Ta2RuFe3 (space group P6_3/mmc, hexagonal) was studied in DFT (PBEsol), where its E_form equals -0.26 eV/atom. Within DFT (PBEsol), Ti6C2N (space group P4_2/mnm, tetragonal) is found to have an E_form of -0.97 eV/atom. Within SG4, TaRu5 (space group P-62m) (remark: doubtful: it includes the strain energy of another functional's geometry) is found to have an E_form of -0.08 eV/atom. Within DFT (PBEsol), La2Zn2SiGe (space group C2/m) is found to have an E_form of -0.69 eV/atom. In5Ga3NAs7 (space group R3, rhombohedral) was studied in PET-OMat-S (machine-learned potential), where its E_form equals -0.04 eV/atom. A sheet of Ni2Se3S (space group C2/m) (1 layer) was studied in MS0 (remark: doubtful: it includes the strain energy of another functional's geometry), where its E_form equals -0.29 eV/atom. Within DFT (r2SCAN), Mn4GaC2As (space group P-6m2, hexagonal) (remark: doubtful: it includes the strain energy of another functional's geometry) is found to have an E_form of -0.09 eV/atom. Hf3ZrC4 (space group P4/mmm) was studied in hybrid DFT (HSE06) (remark: doubtful: it includes the strain energy of another functional's geometry), where its E_form equals -1.05 eV/atom.